Calculations on IrCuN4 (Cmmm) with PBEsol yield a calculated band gap of 0.0 eV. Calculations on MgAuSb (P63/mmc) with PET-OMat-S (machine-learned potential) (remark: without LO-TO splitting) yield a top zone-centre optical mode of 166 cm⁻¹. With LDA+SOC, we obtain for MnCo7 (Fm-3m) (at 9 GPa) a total magnetic moment per atom of 0.9 μB per atom. Calculations on MnAg6Pt2 (Immm) (ferromagnetic (001) sheets with alternating magnetization) with PBEsol yield a total magnetic moment per atom of 0.0 μB per atom.